Computed values

ordered Ti0.5Hf0.5Ir (P4/mmm)
functional: SevenNet-l3i5 (machine-learned potential)
GH: 14.03 GPa
isotropic Young's modulus in the Voigt–Reuss–Hill (VRH) scheme: 41.03 GPa
C11: 179.8 GPa
C12: 176.3 GPa
C13: 177.8 GPa
C33: 254.8 GPa

CoCuPd8 (Cmmm)
functional: hybrid DFT (HSE06)
density of states within about 0.2 eV of the Fermi energy: 0.507 states/eV per atom
spin polarisation near the Fermi level: -62.16 %
maximum local spin moment: 2.555 μ_B

Sr6TiO8 (Fm-3m)
functional: TASK
calculated E_gap: 4.3 eV

IrRhZnSi (F-43m)
functional: DFT (r2SCAN)
density of states within about 0.2 eV of the Fermi energy: 0.435 states/eV per atom
mean Fermi speed: 4.050 10⁵ m/s
ħω_p (directional average): 5.147 eV
ρ × λ (directional average): 14.05 10⁻¹⁶ Ω m²